DFT results

compound  space group  theory  remark  energy of mixing from ZnIn3PTe4 and ZnIn3PSe4 in the P1 structure [meV/atom]
In3ZnPTeSe3  P1  LDA  doubtful: it includes the strain energy of another functional's geometry  4.725